DFT results

1. bare Cu(100), ordered monolayer of the carboxylic acid C13H26O2 (R-COOH → RCOO* + ½ H2, R = dodecyl): r²SCAN+rVV10 on rev-vdW-DF2 geometries (remark: not checked against measurements; a small difference, which magnifies errors) reaction energy per added molecule (on going from 3.94 to 4.51 per nm², negative if favourable) -1.7 eV, reaction energy per added molecule (on going from 4.51 to 5.26 per nm², negative if favourable) -2.3 eV